Computed values

Compound  Symmetry  Case  Functional  Remark  Result
non-crystalline SiO₂ of normal mass density from a bond-switching simulation  -  one CH4 molecule, energetically preferred site in one glass model, centered 3.34 Å from the nearest atom of the unperturbed network, closest approach H–O at 2.93 Å  r²SCAN+rVV10  not checked against measurements; the glass is a bond-switching model  solution energy (from the free gas, negative if bound) -0.30 eV; zero-point correction to the solution energy 0.03 eV
hydroxylated monoclinic HfO₂(1̄11) with terminal OH, bridging OH and H₂O densities of 2.3, 2.3 and 2.3 nm⁻² respectively  -  band of the free O-H stretch of hydrogen-bonded OH2 bonded to Hf (3 modes per cell), simulation cell of 1.3 nm²  rev-vdW-DF2  such values missed their lab check in r2SCAN+rVV10  harmonic wavenumber (intensity-weighted mean) 3590 cm-1
a-Al₂O₃ (7.2 OH/nm²)  -  tricarbonyl(trimethylenemethane)ruthenium adsorbed on a full inhibitor layer of butylphosphonic acid (bound by BuPO3H2 + OH* → PC4H10O3* + H2O; 5.4 per nm²), less one molecule per cell,, 1.11 nm² periodic slab, gas held at 10 Pa  transition-state theory on r²SCAN+rVV10  not checked against measurements; one patch of a glass that a learned potential made; the reference layer relaxed to a lower form; the slab has a lower form; with estimated vibrations  log10 of the equilibrium fractional coverage by the intact molecule, ignoring reactions (250 °C) -8.7
cubic silicon  Fd3̄m  Zn interstitial at the Lomer dislocation, Burgers vector 1/2⟨110⟩, line along ⟨110⟩, glide plane (001), core structure: 5/7 ring, one defect per 15.4 Å of line  r2SCAN meta-GGA  this method missed its lab check; the crystal between the cell's cores is strongly sheared  binding energy to the dislocation (positive if they attract, Fermi level 0.21 eV above the valence band) 1.11 eV; binding energy to the dislocation (positive if they attract, Fermi level 0.54 eV above the valence band) 1.30 eV